When SiGe (space group Imm2) is calculated with r²SCAN, the unit-cell edge length a is 3.925 Å, the lattice parameter b is 11.76 Å, the cell length c is 5.543 Å, the volumetric mass density is 3.922 g/cm^3, the avg. NN distance r_NN is 2.375 Å and the minimum Si–neighbor distance d_min is 2.349 Å.
We ran DFT-LDA on a sheet of ordered Sn0.5Ge0.5Bi2Te4 and found that its E_vac − E_CBM is 4.5 eV.